Calculated properties

- Rh2Zn (I4/mmm), (001) surface, 10.9 Å film: r2SCAN+rVV10 (remark: doubtful: it includes the strain energy of another functional's geometry) surface energy 3.1 J/m2
- ordered ZnSn0.5Ge0.5As2(100) slab (I-4, no. 82), 11.5 Å film: PBEsol surface energy 0.8 J/m2